DFT results

The removal of one surface atom as RuO3(g) on O/Ru(0001) with 5.3 O atoms nm⁻² adsorbed on the originally clean surface (cell area 0.76 nm²) was studied in RPBE//r²SCAN+rVV10 (remark: not checked against measurements; an upper bound), where its removal energy of the most easily removed site found, with surface species providing any ligands equals 6.88 eV.
The removal of one surface atom as GaCl3(g) on initially bare GaAs(110), after adsorbing 5.9 Cl per nm² (1.35 nm² cell) was studied in rev-vdW-DF2//r²SCAN+rVV10 (remark: not checked against measurements; a rebuilt layer, which a real surface needn't reach; an upper bound), where its removal energy of the most easily removed site found, with surface species providing any ligands equals 3.41 eV.